First-principles data

A surface Ta atom (bonded to H and 3 N; level with the adsorbate-free surface's top heavy atom) beside reacted acetic acid (split into C2H3O (on Ta), O (on Ta) and H (on Ta)) on bare θ-TaN(0001), ending in Ta (adsorbed at a surface density of 1.12 × 10¹⁴ per cm²) was studied in r2SCAN+rVV10 (remark: the surface is metastable, as it has a lower form; other products may be lower), where its bond length Ta-H equals 2.01 Å, its shortest bond length Ta-N equals 2.23 Å and its longest bond length Ta-N equals 2.24 Å.